Simulation summary

Task: estimate the TASK result for ordered BaMgSi0.5Ge0.5 (space group Pmc2_1).
Answer: orientationally averaged effective hole mass (harmonic average) 0.307 m₀

Task: estimate the HISS result for AuCuHgS4Si (space group I-4).
Answer: mean atomic volume 20.5 Å^3/atom

Task: estimate the DFT (PBEsol) result for CaPt2Y (space group C2).
Answer: mean atomic volume 21.8 Å^3/atom

Task: estimate the HSE06 hybrid DFT result for NbSe4Y (space group C2/c) (-2% biaxial strain in the (010) plane).
Answer: total energy per atom referenced to zero strain 8.220 meV atom⁻¹ and half-trace of the in-plane stress tensor (compression negative) -2.705 GPa

Task: estimate the r2SCAN meta-GGA result for AlLa6SnZn4 (space group I4/mmm).
Answer: ΔE_f -0.42 eV atom⁻¹

Q: What does DFT (PBEsol) give for Al3Co2Mn (space group P4/mmm)?
A: The ΔE_f is -0.49 eV atom⁻¹.

Task: estimate the SevenNet-0 (machine-learned potential) result for Na2Li2PtO4 (space group C2/m).
Answer: lowest zone-center optical phonon frequency (negative if imaginary) 142.0 1/cm

Q: What does SCAN give for CHf2N2Ti (space group I4/mmm) (on the lattice of Hf2ZrCN2)?
A: The density of states N(E) averaged over approximately E_F ± 0.2 eV is 0.284 states/eV per atom.

Q: What does PET-OMat-S (machine-learned potential) give for GaAl3As3Sb (space group R3m)?
A: The Voigt–Reuss–Hill shear modulus is 36.08 GPa, the E_Hill is 90.00 GPa, the C11 is 113.5 GPa, the C12 is 35.41 GPa, the C13 is 28.97 GPa and the C33 is 120.5 GPa.

Q: What does r2SCAN meta-GGA give for Co2NiAl3 (space group C2/m) (-1.5% biaxial strain in the (001) plane)?
A: The density of states N(E) averaged over approximately E_F ± 0.2 eV is 0.396 states/eV per atom, the total energy per atom referenced to zero strain is 4.701 meV atom⁻¹ and the half-trace of the in-plane stress tensor (compression negative) is -4.333 GPa.

Task: estimate the PBEsol+SOC result for MgVRu2 (space group P4/mmm).
Answer: density of states N(E) averaged over approximately E_F ± 0.2 eV 0.690 states/eV per atom and mean Fermi speed 3.680 10⁵ m/s

Q: What does r2SCAN meta-GGA give for MoPdNi2Ge2 (space group P4mm)?
A: The cell parameter a is 3.607 angstrom, the c lattice constant is 6.245 angstrom, the calculated density is 9.503 g/cc and the mean nearest-neighbour distance is 2.424 angstrom.

Q: What does HSE06 hybrid DFT give for ordered Ga0.75Al0.25Sb (space group Amm2) (-1.2% uniaxial strain along [001])?
A: The mean atomic volume is 28.9 Å^3/atom.

Task: estimate the HSE06 hybrid DFT result for AgInGa4TeS3Se4 (space group Cm).
Answer: S–neighbour distance averaged over the 3 closest atoms 2.416 angstrom and Te–neighbour distance averaged over the 3 closest atoms 2.696 angstrom

Q: What does PET-MAD-S 1.6 (machine-learned potential) give for Al2As4In4NSb (space group Pm) (+0.5% uniaxial strain along [100])?
A: The lowest zone-center optical phonon frequency (negative if imaginary) is 32.98 1/cm.

Task: estimate the WC result for BiNaO6Zr2 (space group R3).
Answer: orientationally averaged effective hole mass (harmonic average) 3.229 m₀